DFT results

According to PBE+D3(BJ), SiSSe (space group No. 156) (+0.75% shear strain between [1-100] and [0001]) has an elastic strain energy of 0.040 meV/atom and a τ of 0.088 GPa. According to r2SCAN, SnZnCu₂S₃Se (space group No. 1) (+3.6% uniaxial strain along [010], other dimensions held) has an elastic strain energy of 7.762 meV/atom and an axial stress under uniaxial loading (tensile positive) of 3.393 GPa. At the GFN1-xTB (tight binding) level, Ge₃Si (space group No. 8) (+6.75% shear strain between [001] and [010]) shows an elastic strain energy of 14.81 meV/atom and a τ of 2.910 GPa. According to GFN1-xTB (tight binding), Ni₂CoSi₆ (space group No. 71) (-1% uniaxial strain along [100]) has an elastic strain energy of 0.375 meV/atom and an axial stress under uniaxial loading (tensile positive) of -0.717 GPa. According to r2SCAN, LaSO (space group No. 64) (+0.75% uniaxial strain along [100]) has an elastic strain energy of 0.389 meV/atom and an axial stress under uniaxial loading (tensile positive) of 0.850 GPa. At the LDA level, Ge2As2Te5 (space group P-3m1) (-1.2% biaxial strain in the (0001) plane) shows an elastic strain energy of 2.439 meV/atom and a mean biaxial stress (tension positive) of -1.251 GPa. At the PET-OMat-S+D3(BJ) (machine-learned potential) level, AlScO₃ (space group No. 12) (-2.25% uniaxial strain along [100]) shows an elastic strain energy of 3.284 meV/atom and an axial stress under uniaxial loading (tensile positive) of -4.082 GPa. According to PET-OMAD-S (machine-learned potential), orthorhombic NiGe (space group No. 62) (-0.8% biaxial strain in the (001) plane) has an elastic strain energy of 1.030 meV/atom and a mean biaxial stress (tension positive) of -1.575 GPa. According to PBE, Sn₂GeSi (space group No. 156) (+3% uniaxial strain along [0001]) (remark: doubtful) has an elastic strain energy of 6.250 meV/atom. According to PBEsol, Bi₄GaAl₃ (space group No. 215) (-0.5% biaxial strain in the (001) plane) has an elastic strain energy of 0.270 meV/atom and a mean biaxial stress (tension positive) of -0.260 GPa. According to PBEsol, AgAsO₂ (space group No. 5) (+0.5% uniaxial strain along [001]) has an elastic strain energy of 0.032 meV/atom and an axial stress under uniaxial loading (tensile positive) of 0.250 GPa. According to PET-OMAD-S (machine-learned potential), TaLi₂O₂ (space group No. 164) (+4.5% shear strain between [010] and [100]) has an elastic strain energy of 2.032 meV/atom and a τ of 1.702 GPa. At the SevenNet-0 (machine-learned potential) level, GaScB₂N₄ (space group No. 111) (+0.8% uniaxial strain along [110]) shows an elastic strain energy of 0.556 meV/atom and an axial stress under uniaxial loading (tensile positive) of 2.444 GPa. According to PET-OMat-S (machine-learned potential), C₅Si (space group No. 156) (-0.75% biaxial strain in the (0001) plane) has an elastic strain energy of 1.813 meV/atom and a mean biaxial stress (tension positive) of -5.354 GPa. According to r2SCAN, antiperovskite Li₃OCl (+1.5% biaxial strain in the (111) plane) has an elastic strain energy of 2.025 meV/atom and a mean biaxial stress (tension positive) of 1.930 GPa. At the LDA level, h-BN (space group P63/mmc) (+1.5% uniaxial strain along [1-100]) shows an elastic strain energy of 4.793 meV/atom and an axial stress under uniaxial loading (tensile positive) of 12.89 GPa.